First-principles data

interstitial O near the interface of monoclinic HfO2(001) on amorphous SiO2, 0.1 Å into the amorphous SiO2 from interface 2, bonded to 2 Si at charge 0, bonded to 2 Si at charge -2 by r2SCAN meta-GGA (remark: one site in one model; one charge is only metastable; includes a wider rearrangement of the stack; the defect moves or rebonds away from this site; its depth differs with its charge; the same calculation in HSE06 missed its lab check) → ε(-1/-2) − E_VBM (monoclinic HfO2) -0.57 eV